DFT results

amorphous Ga-Zn mixed oxide with a molar Ga-to-Zn ratio of 1:1, Ga atom (with a share of the trapped electrons; neighbours O at 1.87, 1.93 and 1.98 Å; nearest metal Ga at 2.47 Å; 1.66 Å from the defect) at an O vacancy holding one H (charge -1; as H on metal; the missing O was bonded to 2 Ga and 2 Zn; nearest metals Ga at 1.1 Å, Ga at 1.7 Å, Zn at 2.3 Å, Zn at 2.4 Å and Zn at 3.5 Å) / r2SCAN meta-GGA (remark: such values missed their lab check; a learned potential made the glass; metals trap two of the electrons) / quadrupole coupling C_Q of ⁷¹Ga -21.4 MHz / field-gradient asymmetry η 0.52
hydroxylated monoclinic ZrO2(-111), with 4.5 bridging OH per nm², Cl atom (bonded to 2 F, and to O of the surface) of intact adsorbed ClF3, coverage 0.75 per nm² / r2SCAN on r2SCAN+rVV10 geometries (remark: at best metastable, as a reacted form is lower) / Bader charge of Cl (ground state) 1.09 e
clean NiSi(010) surface (indexed in Pnma with b as the shortest axis), surface Si atom (bonded to 4 Ni and Si, and to O of the adsorbate; 0.1 Å above the adsorbate-free surface's top heavy atom; one of 2 alike) beside intact adsorbed Ti(OiPr)4, adsorbate coverage of 0.44 per nm² / RPBE ΔSCF on r2SCAN+rVV10 geometries (remark: its lab check passed, but had no case like this; the thin slab distorts; the surface is metastable, as it has a lower form; partly dissociated, with a bond stretched by over 18%) / core-level Si 2p3/2 binding energy (from the Fermi level, calibrated to one measured line) 100.04 eV / core-level Si 2p3/2 binding-energy shift (relative to the substrate's own line) 0.36 eV
silicon vacancy close to the interface between a SiO$_2$ overlayer and 4H-SiC(11$\bar{2}$0), at a depth of 2.3 Å in the 4H-SiC from interface 1, site bound to 4 C / TASK (remark: one site in one model; the defect moves or rebonds away from this site; the same calculation in HSE06 missed its lab check) / effective correlation energy U (charge -2) 1.41 eV
atomic F on the Rh(111) surface, the most weakly bound atom of an adsorbed layer of 5.3 F atoms/nm² (3 per cell), with the others left on the surface, most stable site / rev-vdW-DF2 / vibrational frequency of F in the fixed host (lowest of three modes) 98 cm⁻¹ / vibrational frequency of F in the fixed host (middle of three modes) 102 cm⁻¹ / vibrational frequency of F in the fixed host (highest of three modes) 331 cm⁻¹
α-cristobalite SiO$_2$(101) with a single-silanol surface concentration of 4.9 × 10¹⁴ cm⁻², reaction O-SiH2(NHtBu)* + MeOH → O-SiH2(OMe)* + tBuNH2 (co-reactant's ligand exchange; following O-H* + SiH2(NHtBu)2 → O-SiH2(NHtBu)* + tBuNH2; the grafted Si is bonded to one O of the surface), simulation cell of area 1.63 nm² / HSE06-D3(BJ)//r2SCAN+rVV10 with a ωB97M-V cluster correction (remark: not checked against measurements; the by-product is still bonded) / reaction energy (from the separated reactants to the adsorbed products, before desorption) -0.32 eV / desorption energy of the gaseous product 0.19 eV
near-interface H interstitial in the o-HfO$_2$(100)/a-SiO$_2$ stack, 4.0 Å into orthorhombic HfO$_2$ from interface 2, bonded to 1 O in charge state +1 and to 3 Hf in charge state -2 / TASK (remark: one site in one model; one charge is only metastable; its depth differs with its charge; the same calculation in HSE06 missed its lab check) / transition level above valence band of orthorhombic HfO2 (-1/-2) 5.90 eV
H_O (one H on an O site) in amorphous In-Si-Zn oxide with In:Si:Zn = 3:1:2 / HSE06 hybrid DFT (remark: a learned potential made the glass; not checked against measurements) / standard deviation over sites of the reaction energy per H of filling the vacancy from H2 gas (charge 0 when empty and +1 when filled, Fermi level at the conduction band minimum) 0.59 eV / standard deviation over sites of the reaction energy per H of filling the vacancy from H2 gas (charge +2 when empty and +1 when filled, Fermi level at the conduction band minimum) 0.37 eV
tetragonal Al$_3$Hf in I4/mmm, isolated [001] nanowire with a diameter of 0.94 nm, made, D022, Al$_{27}$Hf$_9$ per repeat unit, i.e. 36 atoms / r2SCAN meta-GGA (remark: partly reconstructed from the ideal cut; a lower structure may have been missed) / density of states at the Fermi level 0.472 states/(eV atom)
Ge(100)(2×1) with two H atoms per dimer (one on each Ge), etch step (*Ge)2(*GeH)Ge• + PF5(g) → (*Ge)2(*GeH)GeF + PF4(g) (the dangling bond taking F from PF5), in-plane cell area of 1.28 nm² / r2SCAN+rVV10 (remark: other bonds change too) / zero-point correction to the reaction energy (from the separated reactants to the separated products) -0.08 eV
zincblende GaP, Si$_{Ga}$–N$_{P}$ center, charge -1, Cs symmetry, local vibrational mode: the 2nd highest of 8 / HSE06 at r2SCAN's lattice / harmonic wavenumber (64-site cell, one k-point) 591 cm-1
aqueous-phase HF$_2$⁻ attack cleaving the Hf–N linkage of the Hf(OH)$_3$-NHHf(OH)$_3$ cluster representing an oxidized hafnium nitride surface, 3 additional explicit waters, etchant concentration 1 mol/L, via initial coordination of the entering group to the metal / PBE0-D3(BJ)/SMD//B3LYP-D4 (remark: this method missed its lab check; the change with temperature is unreliable; rough, as its top isn't a saddle; the metal has fewer neighbors than in many solids, so may react far more easily than its film; the metal may hold too few waters; ωB97M-V's barriers on metals are below measured ones; forms with a further bridge, which can be much lower, were left out) / log10 of the Eyring rate per bond in s⁻¹ (80 °C, 1 mol/L of etchant) 4.0
interstitial H in amorphous In-Sn-Zn-O with an In:Sn:Zn atomic ratio of 4:1:1 / HISS (remark: a learned potential made the glass; not checked against measurements) / standard deviation over sites of the transition level (+1/-1, counting only the hydride at -1) 0.22 eV
substrate-free HfO$_2$ film 8 cation layers thick, cut parallel to the (112) plane of the tetragonal P42/nmc crystal, Miller indices based on a 3.6 × 3.6 × 5.2 Å unit cell, each surface carrying 1 extra O in peroxide form per 36 Å² cell / r2SCAN+rVV10 (remark: not checked against measurements; the k-mesh can miss a band edge) / electron affinity (from the bulk band edge, mean of both faces) 2.42 eV
cubic OsAl in Pm$\bar{3}$m, hafnium diffusing by the vacancy mechanism, substituting for Al, as a complex with a vacant Al site / optB86b-vdW on r2SCAN geometries (remark: not checked against measurements; activation energies built on it missed their lab check) / migration barrier (in all three dimensions) 4.09 eV / top of the highest hop in which the guest moves (above the lowest guest-vacancy pair) 4.09 eV
wurtzite GaN in P6$_3$mc, V$_{Ga}$–P$_{N}$ center, total spin moment of 1 μB in the 0 charge state and 0 μB in the -1 charge state / DD-r2SCAN (remark: the same atoms are lower as another defect; it has rearranged away from the named sites) / transition level above valence band (0/-1) 3.53 eV / transition level below conduction band (0/-1) 0.16 eV
zincblende CdTe in F$\bar{4}$3m, V$_{Cd}$–Br$_{Te}$ center, charge -1, atom: Te with 3 Cd at 2.77 to 2.79 Å, 2.5 Å from the defect / r2SCAN ΔSCF (remark: such values missed their lab check, which had only other elements) / core-level Te 3d binding-energy shift (relative to the perfect crystal) -0.73 eV / initial-state part of the Te 3d shift (relative to the perfect crystal) -0.74 eV / final-state (screening) part of the Te 3d shift (relative to the perfect crystal) 0.01 eV
CH$_3$C(CH$_2$)OH/Ir(100) / RPBE//rev-vdW-DF2 (remark: the same calculation in rev-vdW-DF2 missed its lab check on binding energies) / harmonic free energy of adsorption at 10 Pa (200 °C) 0.77 eV / harmonic free energy of adsorption at 10 Pa (300 °C) 1.06 eV / harmonic free energy of adsorption at 10 Pa (400 °C) 1.34 eV
CH$_3$OH* dissociating to CH$_3$O* + H* on Al/Cu-terminated θ-CuAl$_2$(101) / harmonic transition-state theory on RPBE//rev-vdW-DF2 / log10 of the forward rate constant in s⁻¹ (200 °C) 9.1 / log10 of the forward rate constant in s⁻¹ (300 °C) 9.7 / log10 of the forward rate constant in s⁻¹ (400 °C) 10.2 / log10 of the backward rate constant in s⁻¹ (300 °C, per site at unit coverages) 2.7 / log10 of the reaction probability per collision from the gas (300 °C) -4.6
Ruddlesden-Popper Sr5Ti4O13 with 2 Ca for Sr in 2 formula units, lowest arrangement found, stress-free, space group Cc, the ideal Ruddlesden-Popper cell's axes a ≤ b / DFT-LDA (remark: not checked against measurements; the cell is polar, so this may be a frozen ferroelectric's response; includes local shifts around the defects) / ionic polarization from formal charges 6.1 μC/cm²
MFM capacitor of tetragonal (P4mm) PbTiO$_3$ (001) with its VN(001) top and bottom electrodes shorted, 16 cation planes thick, ending in TiO2 below and PbO above, rock-salt VN strained to fit the film, abrupt single-domain model, polarized toward the top interface / r2SCAN+rVV10 (remark: not checked against measurements; the electrode is strained by up to 5.3%; carriers spilled into the film in r2SCAN+rVV10, so barriers and fields reflect a pinned band edge, not the interface) / out-of-plane zero-field polarization of the structure in the film's middle 90.3 μC/cm²
amorphous In-Ga-Zn-O (In:Ga:Zn = 1:4:1), O atom (bonded to 1 In and 2 Ga; to 1 In, 2 Ga and 1 Zn without the defect; 2.90 Å from the defect) at an O vacancy holding two H (charge 0; as two H on metals; the missing O was bonded to 2 Ga and 1 Zn; nearest metals Ga at 1.8 Å, Ga at 2.4 Å, Zn at 2.6 Å, Ga at 3.0 Å and Ga at 3.6 Å) / r2SCAN meta-GGA (remark: not checked against measurements; a learned potential made the glass; includes a lasting rearrangement of the glass; with the core hole its sign may differ) / initial-state O 1s binding-energy shift (relative to its element's mean in the defect-free film) -0.35 eV / initial-state O 1s binding-energy shift (relative to the same atom without the defect) -0.06 eV
180° domain boundary on (10$\bar{1}$0) in wurtzite Ga$_{0.833}$La$_{0.167}$N, IDB* (zigzag) domain wall, one random supercell of 216 sites, no configurational averaging / HSE06 on r2SCAN+rVV10 geometries (remark: not checked against measurements) / wall energy 197 mJ/m² / mean barrier for the wall to move one step, held flat 483 mJ/m²
TS4 of Si-Ge bond breaking in SiH$_2$(GeH$_3$)-GeH$_3$ (SiGe cluster model) by the HF$_2$⁻ anion in water, 4 further explicit waters, etchant at 1 mol/L, associative path; at this point: H transfer / ωB97M-V/SMD//B3LYP-D4 / intrinsic atomic orbital charge on the central Si 0.99 e / intrinsic atomic orbital charge on the leaving Ge -0.19 e
amorphous In-Zn mixed oxide with a molar In-to-Zn ratio of 1:5, O atom (bonded to 1 In and 3 Zn; 2.79 Å from the defect) at interstitial H (charge +1; as a hydroxyl; nearest metals Zn at 2.3 Å, Zn at 2.4 Å, Zn at 2.5 Å, Zn at 2.5 Å and Zn at 2.8 Å) / r2SCAN meta-GGA (remark: not checked against measurements; a learned potential made the glass; without the cell's charged background, about 0.2 eV higher per unit of positive charge; with the core hole its sign may differ) / initial-state O 1s binding-energy shift (relative to its element's mean in the defect-free film) -0.14 eV / initial-state O 1s binding-energy shift (relative to the same atom without the defect) 0.17 eV
gas-phase protolysis Cu(dmap)2 + CH3CH(CH3)OH → Cu(CH3CH(CH3)O)(dmap) + Hdmap, Hdmap: 1-dimethylamino-2-propanol, dmap: 1-dimethylamino-2-propoxide / ωB97M-V//ωB97X-D3(BJ) (remark: this method missed its lab check on transition metals' reaction enthalpies) / reaction enthalpy at 298 K 87.1 kJ/mol / Gibbs energy of reaction at 100 °C and 1 bar 76.0 kJ/mol / Gibbs energy of reaction at 200 °C and 1 bar 73.8 kJ/mol / Gibbs energy of reaction at 300 °C and 1 bar 71.8 kJ/mol / Gibbs energy of reaction at 400 °C and 1 bar 69.8 kJ/mol
clean β-Si$_3$N$_4$(10$\bar{1}$0) slab, C atom (in C2H6N; bonded to 3 H and N; one of 2 alike) of reacted Hf(NMe2)4 (split into C6H17HfN3 (on N and Si), H (on N) and C2H6N (on Si)), adsorbate coverage of 0.76 per nm² / PBEsol ΔSCF on r2SCAN+rVV10 geometries (remark: not checked against measurements; other products may be lower) / core-level C 1s binding-energy shift (relative to C bonded to 3 H and N in gaseous Hf(NMe2)4, a mean over 8 such atoms) 0.61 eV
the gas-phase ligand exchange SiH(CH3)2(N(CH3)2) + AlH3 → SiH2(CH3)(N(CH3)2) + AlH2(CH3) / ωB97X-D3(BJ) / Si-H distance (new bond in the first product) 1.49 Å / Si-H Mayer bond order (new bond in the first product) 0.95 / Hirshfeld charge on the Si in the first product 0.36 e / Al-C distance (new bond in the second product) 1.95 Å / Al-C Mayer bond order (new bond in the second product) 1.07 / Hirshfeld charge on the Al in the second product 0.52 e
MoP in P-6m2, Cd migration by the interstitial mechanism / optB86b-vdW on r2SCAN geometries (remark: not checked against measurements) / migration barrier (within the (001) plane) 1.22 eV / migration barrier (in all three dimensions) 2.22 eV / solution energy at the highest saddle (against bulk Cd) 8.99 eV / energy of the true interstitial above the lowest form, where it takes a host atom's site 0.97 eV / migration barrier as a true interstitial, never resting on a host atom's site 1.25 eV
a shorted capacitor of polar (Pca21) ZrO2 (111) between Ru(0001) electrodes, 6 cation planes thick, hcp Ru strained to fit the film, abrupt single-domain model, polarization counted from cubic fluorite, with 1 O added for each outermost cation at its top interface / TASK on r2SCAN+rVV10 geometries (remark: not checked against measurements; such voltages were far off in lab checks, mostly with the wrong sign) / built-in voltage (top electron barrier minus bottom, at zero displacement field) 0.66 V
Si vacancy with added 2 H near the interface of pseudomorphic Si0.75Ge0.25 on Si(001), distance from interface 1 into the Si$_{0.75}$Ge$_{0.25}$: 3.4 Å / HISS (remark: one site in one model; a nearby site is lower; a lower state of another sort isn't counted; not checked against measurements) / binding energy (positive if bound) relative to 2 free H atoms (charge 0 before and after) 6.41 eV / binding energy (positive if bound) relative to 2 free H atoms (charge -1 before and after) 6.31 eV / binding energy (positive if bound) relative to 2 free H atoms (Fermi level at mid-gap of Si0.75Ge0.25) 6.41 eV
amorphous Ga-Zn mixed oxide with a molar Ga-to-Zn ratio of 1:5, O atom (of a hydroxyl; neighbours Zn at 2.01 Å (which has 4 O), Zn at 2.05 Å (4 O), Zn at 2.16 Å (4 O); H at 1.002 Å; 1.0 Å from the defect) at interstitial H (charge +1; as a hydroxyl; nearest metals Zn at 2.3 Å, Zn at 2.3 Å, Zn at 2.4 Å, Zn at 2.6 Å and Zn at 2.9 Å) / HSE06 ΔSCF on r2SCAN geometries (remark: a learned potential made the glass; without the cell's charged background, about 0.2 eV higher per unit of positive charge) / core-level O 1s binding-energy shift (relative to its element's mean in the defect-free film) 1.45 eV